Calculated properties

Task: estimate the HSE06 result for tetragonal Ag1 Al3 Y4 in I4/mmm.
Answer: lowest optical phonon at the zone centre (negative if imaginary) 53.57 cm⁻¹